Calculated properties

At the DFT (r2SCAN) level, diffusion of the substitutional Ru–Al-vacancy pair along the Σ3 (111)[1-10] STGB of CsCl-type RhAl (remark: not checked against measurements; the defect's lowest form includes an antisite, and might come apart; not relaxed in its magnetic state) shows a segregation energy from the same defect in bulk RhAl (negative if bound) of -1.27 eV.